First-principles data

Q: What does RPBE//rev-vdW-DF2 give for the reaction Al(CH3)2* → Al(CH3)* + CH3* on Al/Ni-terminated NiAl(110) precovered with 6.4 CH per nm² (0.94 nm² cell) (remark: this method puts whole depositions too far uphill; the layer rearranges into a lower form than its reference; the layer has a lower arrangement that the search missed)?
A: The reaction energy with each species adsorbed separately is 0.27 eV.

Q: What does HSE06 on r2SCAN geometries give for an O atom (bonded to 1 In, 2 Ga and 1 Zn; 3.00 Å from the defect) at interstitial H (charge +1; as a hydroxyl; nearest metals Ga at 2.5 Å, Ga at 2.5 Å, In at 2.7 Å, In at 2.7 Å and In at 3.0 Å) in amorphous InGaZnO4 generated with a cooling rate of 3 K/ps (remark: such values missed their lab check; a learned potential made the glass)?
A: The C_Q(¹⁷O) is 3.54 MHz.

Q: What does optB88-vdW//rev-vdW-DF2 give for N2H4* dissociation to NH2NH* + H* on O/Ru(0001) with 11.8 O atoms/nm² (lateral cell area: 1.02 nm²) (remark: the same calculation in rev-vdW-DF2 missed its lab check on clean surfaces' barriers; any barrier to entering the layer is left out)?
A: The transition-state energy referenced to the vapour-phase reactant is 0.10 eV.

Q: What does HSE06 + one-dimensional multiphonon theory give for the boron-vacancy pair (B_{Si}–V_{O}) in low quartz (silica) (overall spin moment 1 μB when the defect charge is 0, 0 μB when it is -1) (remark: the pair isn't bound at some charges; one vibration describes it poorly; other routes probably dominate; such values missed their lab check badly, and real capture can be far faster)?
A: The direct multiphonon hole capture cross-section at room temperature, charge state -1 is 1.4e-21 cm², the direct multiphonon hole capture cross-section at 150 K, charge state -1 is 6.1e-22 cm², the direct multiphonon hole capture cross-section at 450 K, charge state -1 is 4.5e-21 cm², the nonradiative hole capture coefficient at room temperature, direct multiphonon emission, for a centre initially in charge state -1 is 7.9e-15 cm³/s and the activation energy of the hole capture cross section near 300 K for charge state -1 is 0.06 eV.

Task: estimate the r2SCAN+rVV10 result for the reaction [C5H6O2]H* + MoO2Cl2 → [C5H6O2]MoOCl2(OH)* at a full inhibitor layer of acetylacetone (enol) (bound by Hacac → C5H7O2* + ½ H2; 2.4 per nm²) on bare Pt(111) (1.67 nm² cell).
Answer: shorter reacting H–O bond distance at the saddle point 1.18 Å, d_long(H-O) of the reacting pairs at the TS 1.24 Å and d_TS(Mo–O), reacting atoms 2.79 Å

Q: What does transition-state theory on r2SCAN+rVV10 give for the reaction Al-O + H2S → Al-SH + H-O of one molecule with one Al-O bond in a-Al2O3 (bond selected as typical, Al–O distance 1.82 Å, first shell of 5 O for the attacked Al and 3 Al for the leaving O, Al–O–Al angles involving the bond 118°, 132°) (remark: not checked against measurements; a learned potential made the glass; other bonds change too; the search is unsure in glasses with a metal; the attacked bond doesn't fully break; no tunnelling or back reaction)?
A: The intrinsic rate constant at 400 °C with the molecule in place at the bond (log10 of the value in s⁻¹) is 12.4 and the intrinsic rate constant at 900 °C with the molecule in place at the bond (log10 of the value in s⁻¹) is 12.7.

Q: What does GGA-PBEsol give for a cobalt monovacancy in B20 cobalt monosilicide (remark: not checked against measurements)?
A: The ΔE^f (hydrostatic, ΔV/V_0 = -1.5%) is -67 meV, the ΔE^f (hydrostatic, ΔV/V_0 = +1.5%) is 59 meV, the ΔE_f at -2% biaxial strain in the (001) plane is -125 meV, the ΔE_f at +2% biaxial strain in the (001) plane is 83 meV, the formation energy change ΔE_form (uniaxial stress ∥ [100], -1% strain) is -20 meV and the formation energy change ΔE_form (uniaxial stress ∥ [100], +1% strain) is 17 meV.

Task: estimate the optB88-vdW//rev-vdW-DF2 result for the reaction SiBr3Cl* → SiBr3* + Cl* on Si-terminated TaSi2(10-12) (remark: not checked against measurements).
Answer: reaction energy with each species adsorbed separately -1.11 eV

Task: estimate the r2SCAN-D4/SMD//B3LYP-D4 result for the aqueous cleavage of the Ta-O bond of TaO(OH)2-OTaO(OH)2 (a cluster model of Ta2O5) by H3PO4 (3 further explicit waters, etchant at 1 mol/L, a path on which the metal first binds the new group) (remark: this method missed its lab check; includes the metal's uptake of water; the metal may hold too few waters; forms with a further bridge, which can be much lower, were left out).
Answer: relative Gibbs energy of the pre-reactive complex (25 °C, separated reactants as zero) -81.6 kJ mol⁻¹, Gibbs free energy of the first transition state (Ta-O bond formation) relative to the separated reactants at 25 °C -66.8 kJ mol⁻¹, ΔG for forming the first intermediate, with the bond unbroken and a new non-water ligand on the metal, from the separate reactants at 25 °C -102.3 kJ mol⁻¹, free energy at 25 °C of the second activated complex (2 hydrogen transfers) relative to the sum of the individual reactant free energies -79.0 kJ mol⁻¹, relative Gibbs energy ΔG of INT2 (bond uncleaved, incoming non-water group bound to the metal, 25 °C, separated reactants as zero) -103.3 kJ mol⁻¹ and ΔG(separated reactants → Ta-O cleavage TS3) at 25 °C -61.6 kJ mol⁻¹

Task: estimate the detailed balance with unit sticking on rev-vdW-DF2 result for adsorbed CH3CH(CH3)OH on Rh(111) (remark: this method missed its lab check on binding energies).
Answer: log10 of the thermal desorption rate constant k_des in s⁻¹ at 200 °C 8.3, log10 of the thermal desorption rate constant k_des in s⁻¹ at 300 °C 9.7 and log10 of the thermal desorption rate constant k_des in s⁻¹ at 400 °C 10.6

Q: What does r²SCAN give for an O atom (neighbours Ga at 1.86 Å (which has 4 O), Zn at 2.01 Å (4 O), In at 2.11 Å (6 O)) in amorphous In-Ga-Zn oxide (In:Ga:Zn = 2:2:1) (defect-free, quenched sample 2) (remark: not checked against measurements; a learned potential made the glass)?
A: The initial-state ΔBE(O 1s) vs. the O mean in the defect-free film is -0.24 eV.

Task: estimate the LAK ΔSCF on r2SCAN geometries result for an O atom (bonded to 2 Hf at 2.09 to 2.31 Å, 1 Ti at 2.19 Å and 1 La at 2.34 Å; bonded to the added La; 2.1 Å into the amorphous HfO2 from the electrode's outer plane) at La on Hf's site (2.9 Å into the amorphous HfO2 from the electrode's outer plane) in a stack of amorphous HfO2 and amorphous SiO2 between TiN(001) electrodes with 1.7 more O per nm² (remark: atoms' shifts narrowly missed their lab check; one small model of the interface; includes a wider rearrangement of the stack).
Answer: O 1s core-level shift relative to the same atom in the defect-free structure -0.45 eV

Task: estimate the r2SCAN+rVV10 result for the etch step *Hf + *OH + HI(g) → *Hf-I + H2O(g) (HI turning OH into H2O) on hydroxylated m-HfO2 (001) surface, bridging OH density 7.6 nm⁻² (A = 1.06 nm² per surface cell).
Answer: d_Hf-I (new bond, product) 2.97 Å

Q: What does HSE06 on r2SCAN geometries give for an O atom (bonded to 2 Ga and 1 Zn at 1.86 to 1.96 Å) in amorphous 1:2:1 indium-gallium-zinc oxide (sample 3, generated by quenching, no defect introduced) (remark: such values missed their lab check; a learned potential made the glass)?
A: The C_Q(¹⁷O) is 5.23 MHz.

Task: estimate the r²SCAN result for an O atom (bonded to 2 Ga and 1 Zn; 2.79 Å from the defect) at an O vacancy holding two H (charge 0; as two H on metals; the missing O was bonded to 1 Ga and 3 Zn; nearest metals Zn at 2.0 Å, Zn at 2.1 Å, Ga at 2.6 Å, Zn at 2.8 Å and Zn at 3.3 Å) in amorphous 1:3:6 indium-gallium-zinc oxide (remark: not checked against measurements; a learned potential made the glass; with the core hole its sign may differ).
Answer: initial-state ΔBE(O 1s) vs. the O mean in the defect-free film 0.50 eV and O 1s BE shift (initial state only, same atom, defective minus pristine) 0.20 eV

Q: What does harmonic transition-state theory on rev-vdW-DF2 give for the reaction Nb(N(CH3)2)2* + H* → Nb(N(CH3)2)* + HN(CH3)2* on Si-terminated NbSi2(10-12) (remark: this method missed its lab check on barriers)?
A: The log₁₀(k_1/s⁻¹), forward step, per site with θ = 1 for each adsorbed reactant, T = 200 °C is 1.3, the log₁₀(k_1/s⁻¹), forward step, per site with θ = 1 for each adsorbed reactant, T = 300 °C is 3.8, the log₁₀(k_1/s⁻¹), forward step, per site with θ = 1 for each adsorbed reactant, T = 400 °C is 5.5 and the log10 of the reverse rate constant in s⁻¹ at 300 °C, per site at unit coverages is 6.6.

Task: estimate the optB88-vdW//rev-vdW-DF2 result for dissociation of adsorbed Cu(C2H5) into Cu(C2H4)* and H* on Al-terminated θ-CuAl2(001) (remark: this method puts whole depositions too far uphill).
Answer: reaction energy with each species adsorbed separately 0.23 eV

Q: What does HISS give for substitutional rhodium in germanium (overall spin moment 0 μB when the defect charge is +1, 1 μB when it is 0) (remark: such values missed their lab check)?
A: The luminescence band width at 0 K for capture of a hole by the defect with charge 0 is 0.09 eV.

Task: estimate the r²SCAN result for Os on Zr's site in monoclinic ZrO2 in P21/c (net spin 1 μB at charge +3 and 2 μB at charge +2) (remark: the host itself traps this carrier about as well; this method missed its lab check).
Answer: trap level E_t − E_v (3+/2+) 0.22 eV and trap depth E_c − E_t (3+/2+) 3.93 eV

Q: What does transition-state theory on rev-vdW-DF2//r2SCAN+rVV10 give for the ligand transfer F* + SiCl4 → Cl* + SiFCl3, which hands Cl to a top Zn atom (originally bonded to 4 F and 1 O; already with 1 Cl in place of as many F) on fluorinated ZnO(10-10) in the wurtzite structure, 11.9×10¹⁴ F/cm² (A = 1.34 nm² per surface cell) (remark: r2SCAN+rVV10 missed its lab check on barriers; the surface is metastable, as it has a lower form)?
A: The log10(rate/s⁻¹) per free site, from the gas at 1 Torr and 150 °C is -2.5, the log10(rate/s⁻¹) per free site, from the gas at 1 Torr and 250 °C is -1.9, the log10(rate/s⁻¹) per free site, from the gas at 1 Torr and 350 °C is -1.4, the log10 of the rate constant (s⁻¹) from the adsorbed state at 150 °C is 4.7, the log10 of the rate constant (s⁻¹) from the adsorbed state at 250 °C is 6.1 and the log10 of the rate constant (s⁻¹) from the adsorbed state at 350 °C is 7.0.

Q: What does PBEsol ΔSCF on r2SCAN geometries give for the arsenic-hydrogen pair (As_{Ga}–H_{i}) in gallium arsenide (charge +1, atom: As with 1 H at 1.53 Å, 3 Ga at 2.45 to 2.46 Å and 1 As at 3.05 Å, 1.5 Å from the defect) (remark: such values missed their lab check; one k-point can split like atoms by about 0.3 eV)?
A: The As 3d core-level shift relative to the perfect crystal is 0.28 eV.

Task: estimate the r2SCAN with HSE06 band edges result for tin incorporated on the barium sublattice in tetragonal perovskite barium titanate (remark: the perfect host is probably unstable at 0 K; a further charge may be stable).
Answer: q_max (stable charge states) 2 e and lowest thermodynamically stable charge state 0.00 e

Q: What does BEEF-vdW on rescaled rev-vdW-DF2 geometries give for Si in place of one Mo atom 0.1 Å below the Mo/Si-terminated tetragonal MoSi2(110) surface (remark: the same calculation in rev-vdW-DF2 missed its lab check on pure metals)?
A: The Si_Mo defect formation energy with chemical potentials from solid Si and solid Mo is 1.65 eV and the energy of the impurity at this site relative to the same kind of site 4.6 Å deep (negative means more stable here) is -2.96 eV.

Task: estimate the r2SCAN+rVV10 result for the reaction Si-N + HF → Si-F + H-N of one molecule with one Si-N bond in hydrogenated amorphous silicon carbonitride (SiCN:H) with 39% H (modelled as Si36N22C28H54) (at one 1.73 Å bond picked as typical, with the attacked Si bonded to 1 H and 3 N, and the leaving N to 3 Si at angles of 100° and 131° to the bond, in the product) (remark: the glass is a bond-switching model; the attacked bond doesn't fully break).
Answer: partial charge of the attacked silicon from Bader analysis 3.07 e, net atomic charge of the leaving N from Bader analysis -1.95 e, partial charge (Bader) on the molecule's F -0.87 e and net atomic charge of the transferred H from Bader analysis 0.40 e

Q: What does PBEsol on r2SCAN+rVV10 geometries give for a free-standing Hf0.5Zr0.5O2 slab (parent phase: monoclinic P21/c, orientation: (-101), cation layers: 8) (Hf/Zr alternating plane by plane, ε_xx = ε_yy = -3%, unpassivated) (remark: not checked against measurements)?
A: The surface energy σ (mean of both faces, relative to the equally strained crystal) is 1.38 J/m², the ΔE vs. unstrained bulk m-phase (P21/c) is 408.4 meV per cation, the energy of the bulk counterpart under the same strain above the strain-free bulk P21/c phase is 53.8 meV per cation and the abs. face-to-face vacuum-level offset is 0.00 eV.

Q: What does HSE06 (partly with r2SCAN force constants) + T-matrix and Boltzmann transport give for Cl on N's site in BN in F-43m (charge +2, no free-carrier scattering, 1e20 defects/cm³) (remark: the same calculation in r2SCAN missed its lab check on dopants that give free carriers; the defect's scattering is probably a little low; from a small supercell, whose images affect the defect strongly)?
A: The average phonon-defect scattering rate at 3 THz is 0.10 ns⁻¹, the average phonon-defect scattering rate at 4 THz is 0.35 ns⁻¹, the average phonon-defect scattering rate at 6 THz is 2.3 ns⁻¹, the average phonon-defect scattering rate at 8 THz is 12 ns⁻¹, the average phonon-defect scattering rate at 12 THz is 220 ns⁻¹ and the average phonon-defect scattering rate at 16 THz is 110 ns⁻¹.

Q: What does r2SCAN-D4/SMD//B3LYP-D4 give for the aqueous cleavage of the Al-O bond of [C2H8AlO8]⁺ (SMILES O=C1[O][Al+:1](<-[OH2])(<-[OH2])(<-[OH2])(<-[OH2:2])[O]C1=O, between its mapped atoms) by water (3 further explicit waters, in pure water, water exchange) (remark: this method missed its lab check; ωB97M-V's barriers on metals are below measured ones)?
A: The Gibbs free energy of activation ΔG‡ at 25 °C for the greatest climb from the reactants or any previously reached minimum is 36.3 kJ mol⁻¹ and the log10 of the per-bond transition state theory rate in s⁻¹ at 25 °C in pure H2O is 6.4.

Task: estimate the GGA-PBEsol result for charge-compensated Pb-doped tetragonal HfO2 (P42/nmc) with Pb on 9.38% of cation sites and vacancies on 4.69% of O sites (zero external stress, random alloy modelled by one Hf29Pb3O61 SQS) (remark: the same calculation in r2SCAN+rVV10 missed its lab check; the tetragonal cell is distorted, and is tetragonal only on average).
Answer: ΔE relative to the polar Pca2_1 phase -15.5 meV per formula unit

Q: What does harmonic transition-state theory on r2SCAN+rVV10//rev-vdW-DF2 give for cyclo[C(CHCH2)CHCHCHCH]_ads → cyclo[C(CCH2)CHCHCHCH]_ads + H_ads at the Al/Ir-terminated IrAl(110) surface (remark: the same calculation in rev-vdW-DF2 missed its lab check on barriers)?
A: The log10 of the forward rate constant in s⁻¹ at 200 °C is 3.7, the log10 of the forward rate constant in s⁻¹ at 300 °C is 5.4, the log10 of the forward rate constant in s⁻¹ at 400 °C is 6.6 and the log10 of the reverse rate constant in s⁻¹ at 300 °C, per site at unit coverages is 6.9.

Task: estimate the ωB97M-V//ωB97X-D3(BJ) result for the gas-phase dissociation IrCp(CO)(py)⁻ → Ir(CO)(py)⁻ + Cp (py: pyridine) (remark: not checked against measurements; a ground state's spin is unsure; spin-contaminated).
Answer: ΔE_diss(0 K) 2.75 eV

Q: What does HSE06 (relaxed in HSE06) give for interstitial O2 in a-In2O3 (void-adjacent site where it sits as triplet O2 in charge state 0, neither O bonded to a metal, E_F at the CBM, relative to O2 gas) (remark: a learned potential made the glass; not checked against measurements, and a related check on crystals missed; without dispersion; one site in one model)?
A: The formation energy in charge state 0 is 0.87 eV and the formation energy in charge state -1 is 0.51 eV.

Task: estimate the r²SCAN result for an extra Ru atom in OSG (SiCOH) with a CH3:Si ratio of 1:3 (charge -1, Fermi level at the gap centre, ⟨lowest-energy site⟩ averaged over the simulation cells) (remark: not checked against measurements; the glass is a bond-switching model).
Answer: incorporation energy with respect to bulk Ru 6.00 eV and solution energy with a gas-phase Ru atom as reference -0.27 eV